DFT results

ωB97M-V/SMD//B3LYP-D4 with no outer waters predicts that aqueous-phase [Cd(C2H8N2)(H2O)4]2+ (octahedral, singlet, ligand bound by 2 amine N; ligand, in any protonation state: ethylenediamine) has a Wiberg bond order of the Cd–N(amine) bond of 0.16, a lowest Cd–H2O bond order (Wiberg) of 0.08 and a max. WBI(Cd–OH2) of 0.10.